DFT results

According to DFT (PBEsol), Mg5TeSe4 in Immm (-1% biaxial strain in the (100) plane) has a harmonic mean of the directional hole effective masses of 0.432 mₑ, a strain energy per atom of 1.841 meV/atom and a half-trace of the in-plane stress tensor (compression negative) of -1.353 GPa.

According to DFT (PBEsol), In2GaAl2P5 in I-4m2 has a harmonic mean of the directional hole effective masses of 0.243 mₑ, a GH of 40.31 GPa, a Hill-averaged Young's modulus of 103.1 GPa, a C11 of 140.1 GPa and a C12 of 34.17 GPa.

At the HSE06 hybrid DFT level, WMoO6 in R3m (-0.5% biaxial strain in the (0001) plane) (remark: doubtful) shows a harmonic mean of the directional hole effective masses of 1.598 mₑ.

According to EV93, C10H8BrN3O2 in P21/m (-2% biaxial strain in the (001) plane) has a harmonic mean of the directional hole effective masses of 4.499 mₑ.

At the TASK level, Rb2MgZn2S4 in C2/m (remark: doubtful) shows a harmonic mean of the directional hole effective masses of 1.222 mₑ.

According to rVV10, Pb3CdSSe3 in Imm2 (-1% uniaxial strain along [100]) has a harmonic mean of the directional hole effective masses of 0.232 mₑ, a strain energy per atom of 0.517 meV/atom and a uniaxial stress (+ tensile, − compressive) of -0.584 GPa.

According to TASK, CdSiP2 chalcopyrite (+1.5% biaxial strain in the (001) plane) has a harmonic mean of the directional hole effective masses of 0.318 mₑ. In experiments on unstrained CdSiP2 (chalcopyrite, I-42d), the hole mass is 0.7 m_e.

According to rev-vdW-DF2, LiCdBr3 in C2/m (remark: doubtful) has a harmonic mean of the directional hole effective masses of 0.982 mₑ.

At the DFT (PBEsol) level, Zn7S3Se4 in Imm2 (+0.5% biaxial strain in the (001) plane) shows a harmonic mean of the directional hole effective masses of 0.303 mₑ, a strain energy per atom of 0.184 meV/atom and a half-trace of the in-plane stress tensor (compression negative) of 0.419 GPa.

According to r2SCAN meta-GGA, TiGeO4 in P21/c has a harmonic mean of the directional hole effective masses of 1.650 mₑ.

At the EV93 level, Xe in P63/mmc (remark: doubtful) shows a harmonic mean of the directional hole effective masses of 2.411 mₑ.

According to r2SCAN meta-GGA, Pb4Cd2Se3Te3 in Cm has a harmonic mean of the directional hole effective masses of 0.218 mₑ.

At the r2SCAN meta-GGA level, YAlO2S in P4mm (remark: doubtful) shows a harmonic mean of the directional hole effective masses of 0.819 mₑ.

At the r2SCAN meta-GGA level, a sheet of WMo2S6 (+3% biaxial strain in its plane) shows a harmonic mean of the directional hole effective masses of 1.831 mₑ, a strain energy per atom of 28.07 meV/atom and an average in-plane stress (tensile positive) of 4.832 N/m.

According to DFT-LDA, C11H12FIN4O3 in P1 (at 1 GPa) has a harmonic mean of the directional hole effective masses of 2.071 mₑ.

According to r2SCAN meta-GGA, RbSeO2F in P21/m (+1.6% biaxial strain in the (001) plane, other dimensions held) (remark: doubtful) has a harmonic mean of the directional hole effective masses of 4.078 mₑ.

At the r2SCAN meta-GGA level, Cs2SnCl4I2 in I4/mmm shows a harmonic mean of the directional hole effective masses of 1.210 mₑ and a median energy of optical transitions of 8.187 eV.

At the DFT (PBEsol) level, Al5P3As2 in C2 (on the lattice of Ga5P3As2) shows a harmonic mean of the directional hole effective masses of 0.308 mₑ.

According to DFT (PBEsol), BeAg2TiTe4 in Ama2 has a harmonic mean of the directional hole effective masses of 0.640 mₑ.

According to TASK, BaSbH in P1 has a harmonic mean of the directional hole effective masses of 0.614 mₑ.

According to DFT-LDA, Ba2Lu2O5 in P4/mmm (remark: doubtful) has a harmonic mean of the directional hole effective masses of 1.339 mₑ.

According to DFT (PBEsol), BeCN2 in I-42d (-0.75% biaxial strain in the (001) plane) has a harmonic mean of the directional hole effective masses of 1.591 mₑ, a strain energy per atom of 0.488 meV/atom and a half-trace of the in-plane stress tensor (compression negative) of -0.886 GPa.

At the SCAN level, AlGaN2 in P3m1 (-2.4% uniaxial strain along [0001]) shows a harmonic mean of the directional hole effective masses of 0.842 mₑ, a strain energy per atom of 7.349 meV/atom and a uniaxial stress (+ tensile, − compressive) of -8.359 GPa.

According to DFT-LDA, Ga2SiGeO6 in P31m (at 12 GPa) has a harmonic mean of the directional hole effective masses of 0.956 mₑ.

According to r2SCAN meta-GGA, Mg4SnSiO8 in P3m1 (-1% uniaxial strain along [1-100]) has a harmonic mean of the directional hole effective masses of 3.713 mₑ, a strain energy per atom of 0.397 meV/atom and a uniaxial stress (+ tensile, − compressive) of -1.054 GPa.

At the AM05 level, Li4OBr2 in I4/mmm (-1% biaxial strain in the (110) plane) (remark: doubtful) shows a harmonic mean of the directional hole effective masses of 1.647 mₑ.

At the DFT (PBEsol) level, CsNa2SbSe4 in I-42m (+1.6% uniaxial strain along [100], other dimensions held) shows a harmonic mean of the directional hole effective masses of 2.005 mₑ, a strain energy per atom of 0.871 meV/atom and a uniaxial stress (+ tensile, − compressive) of 0.577 GPa.

At the DFT (PBEsol) level, Na5HCl4 in I4/mmm shows a harmonic mean of the directional hole effective masses of 2.860 mₑ, a GH of 15.45 GPa, a Hill-averaged Young's modulus of 38.46 GPa, a C11 of 44.75 GPa and a C12 of 19.94 GPa.

At the r2SCAN meta-GGA level, GaAlSb2 in Pmm2 shows a harmonic mean of the directional hole effective masses of 0.132 mₑ and a relative energy taking the P-4m2 atomic ordering with 22% unlike-species pairs as zero of 1.264 meV/atom.

According to DFT (PBEsol), Pb3SnSeTe3 in R3m (remark: doubtful) has a harmonic mean of the directional hole effective masses of 0.081 mₑ.

At the rev-vdW-DF2 level, Se in C2/c shows a harmonic mean of the directional hole effective masses of 0.525 mₑ. Experimentally, Se (trigonal, P3121) has a hole mass of 1.4 m_e (density-of-states).

At the MS2 level, PbTiGeO5 in C2/c shows a harmonic mean of the directional hole effective masses of 0.832 mₑ.